Computed values

LuInO3 in Cmc2_1, #36 was studied in MACE-MPA-0+D3(BJ) (machine-learned potential) (remark: doubtful), where its volume equals 13.3 Å³/atom.

Ti2Hf2O7 in C2/m was studied in r²SCAN, where its net magnetization equals 0.18 μB per atom.

Ru3Co2Ag5 in R-3m was studied in MACE-MPA-0 (machine-learned potential), where its E_f equals 0.76 eV atom⁻¹.

TaNbSi3C5 in P3m1, #156 (-1% uniaxial strain along [1-100]) was studied in r²SCAN, where its volume equals 11.9 Å³/atom.